Calculated properties

cubic Mo1 Tc1 (Pm-3m)
functional: G0W0 from r2SCAN
lifetime of electrons at 2 eV by G0W0: 4.2 fs
inelastic mean free path of electrons at 2 eV by G0W0: 2.1 nm
inelastic mean free path of electrons at 5 eV by G0W0: 1.7 nm
lifetime of holes at 2 eV by G0W0: 10.9 fs
inelastic mean free path of holes at 2 eV by G0W0: 7.1 nm

orthorhombic Al1 Ti4 Zn3 (Pmmm)
functional: G0W0 from r2SCAN
lifetime of electrons at 2 eV by G0W0: 4.8 fs
inelastic mean free path of electrons at 2 eV by G0W0: 0.9 nm
inelastic mean free path of electrons at 5 eV by G0W0: 0.4 nm
lifetime of holes at 2 eV by G0W0: 4.2 fs
inelastic mean free path of holes at 2 eV by G0W0: 1.5 nm